Calculated properties

With GGA-PBEsol, we obtain for MgCd2SSe2 [Cmc21] a hole mass (harmonic mean over directions) of 0.381 m_e, a shear modulus (Hill average) of 15.54 GPa, a Young's modulus (Hill average) of 42.49 GPa, a Poisson's ratio (Hill average) of 0.367 and a longitudinal speed of sound in a polycrystal of 3.991 km/s.

Calculations on MgLa9Sn2 [P4/mmm] with r²SCAN yield a density of states within about 0.4 eV of the Fermi level of 1.229 states/eV per atom.

Calculations on GaAlS3 [Cmc21] with PET-OMat-S+D3(BJ) (machine-learned potential) yield a bulk modulus of 42 GPa.

With HSE, we obtain for a (010)-oriented surface of Cs2Tl3Cl5 [C2/m] (6.8 Å film) an electron affinity of 1.49 eV.

Calculations on a (110)-oriented surface of RuPd5GeSi2 [Amm2] (3.5 Å film) with r²SCAN yield a density of states within about 0.2 eV of the Fermi level of 0.422 states/eV per atom.

Calculations on Na substituting for Nb in Nb4N5 [I4/m] (6.25% Na) with HSEsol yield a density of states within about 0.4 eV of the Fermi level of 0.117 states/eV per atom.

With SCAN, we obtain for C substituting for N in pyrite-type GeN2 (1 in 16) a computed widest gap near the Fermi level of 2.412 eV and a computed gap between filled and empty levels of 0.000 eV.

With r²SCAN+SOC, we obtain for a (110)-oriented surface of Y2ZnIn [P4/mmm] (7.6 Å film) a work function of 3.72 eV.